Computed values

Task: estimate the r²SCAN result for a neutral H interstitial (H<sub>i</sub>) in La<sub>2</sub>CuZn<sub>4</sub>Ga<sub>3</sub> (P-4m2) (30-atom cell, from the pure elements).
Answer: formation energy -0.47 eV

Task: estimate the PET-OMat-S (machine-learned potential) result for a neutral Zn antisite on the La site (Zn<sub>La</sub>) in LaZn<sub>2</sub>Al<sub>2</sub> (I4/mmm) (25-atom cell, from the pure elements).
Answer: formation energy 3.45 eV

Q: What does PET-OMAD-S+D3(BJ) (machine-learned potential) give for a neutral Sr vacancy in SrSe2 (C2/c) (24-atom cell, Se-rich)?
A: The formation energy is 1.63 eV.

Q: What does rev-vdW-DF2 give for a neutral Pt-site vacancy (V<sub>Pt</sub>) (next to 5 Se and 1 Te) in Pt<sub>3</sub>SSe<sub>3</sub>Te<sub>2</sub> (Cm) (27-atom cell, from the pure elements) (remark: doubtful: it includes the strain energy of another functional's geometry)?
A: The formation energy is 1.91 eV.

Q: What does PBEsol give for a neutral vanadium antisite on the Ge site in VW<sub>4</sub>Ge<sub>2</sub>Si<sub>8</sub> (Fmm2) (45-atom cell, from the pure elements)?
A: The formation energy is 0.91 eV.

Q: What does PET-OMAD-S (machine-learned potential) give for a neutral Zr-site vacancy (V<sub>Zr</sub>) in ZrNbTe<sub>4</sub> (C2/m) (36-atom cell, from the pure elements) (remark: doubtful: it includes the strain energy of another functional's geometry)?
A: The formation energy is 4.05 eV.

Q: What does HSE06 give for a neutral N interstitial (N<sub>i</sub>) in HfZrAsP (R3m) (28-atom cell, from the pure elements) (remark: doubtful: it includes the strain energy of another functional's geometry)?
A: The formation energy is 0.77 eV.

Q: What does LDA give for a neutral Te vacancy (site 3 of 3) in HgZnSTe (P3m1) (36-atom cell, from the pure elements) (remark: doubtful: it includes the strain energy of another functional's geometry)?
A: The formation energy is 1.54 eV.

Q: What does HSE06+D3(BJ) give for a neutral Se-on-S antisite in NbW3S2Se6 (Imm2) (24-atom cell, from the pure elements) (remark: doubtful: it includes the strain energy of another functional's geometry)?
A: The formation energy is 0.42 eV.

Task: estimate the LDA result for a neutral Mg antisite on the Rh site (Mg<sub>Rh</sub>) in Mg<sub>4</sub>RhNi (P4/mmm) (24-atom cell, from the pure elements) (remark: doubtful: it includes the strain energy of another functional's geometry).
Answer: formation energy 1.16 eV

Q: What does MACE-MPA-0+D3(BJ) (machine-learned potential) give for a neutral Ti-site vacancy (V<sub>Ti</sub>) (site 2 of 2) in TiSnS<sub>4</sub> (P3m1) (36-atom cell, from the pure elements)?
A: The formation energy is 5.06 eV.

Q: What does rev-vdW-DF2 give for a neutral Li interstitial (Li<sub>i</sub>) in Pb<sub>4</sub>S<sub>2</sub>SeTe (P-1) (32-atom cell, from the pure elements) (remark: doubtful: it includes the strain energy of another functional's geometry)?
A: The formation energy is -0.29 eV.